r2SCAN gives GaO<sub>6</sub>Ra<sub>2</sub>Sb (Fm-3m) a net magnetic moment μ of 0.00 Bohr magnetons per atom.
r2SCAN+rVV10 predicts that W2ON2 (R3m) has a net magnetic moment μ of 0.00 Bohr magnetons per atom.
r2SCAN+rVV10 gives Be<sub>2</sub>CaSe<sub>3</sub> (Cmc2<sub>1</sub>) a net magnetic moment μ of 0.00 Bohr magnetons per atom.
r2SCAN predicts that IrK<sub>2</sub>PtTe<sub>4</sub> (P-3m1) has a net magnetic moment μ of 0.00 Bohr magnetons per atom.
HSE06 gives BaSrTc2O6 (P4/mmm) a net magnetic moment μ of 0.00 Bohr magnetons per atom.
r2SCAN predicts that CsThI2Cl3 (Imma) has a net magnetic moment μ of 0.00 Bohr magnetons per atom.
r2SCAN+U+rVV10 gives Cr<sub>5</sub>Li<sub>13</sub>O<sub>18</sub> (C2/c) (remark: the magnetic order is undecided) a net magnetic moment μ of 0.19 Bohr magnetons per atom.
PBE gives Mn<sub>3</sub>O<sub>12</sub>W<sub>2</sub> (P-3) a net magnetic moment μ of 0.18 Bohr magnetons per atom.
r2SCAN predicts that NaS<sub>4</sub>ScSn (P4<sub>1</sub>22) has a net magnetic moment μ of 0.00 Bohr magnetons per atom.
r2SCAN gives FePd<sub>3</sub> (Pmmn) a net magnetic moment μ of 1.06 Bohr magnetons per atom. When FePd3 (Cu3Au type, Pm-3m) is measured, the saturation moment per atom is 1 μB (approximate value).
HSE06 gives In3GaP4 (Pm) a net magnetic moment μ of 0.00 Bohr magnetons per atom.
r2SCAN+U predicts that Cs4NiO5 (P-1) (remark: the magnetic order is undecided) has a net magnetic moment μ of 0.00 Bohr magnetons per atom.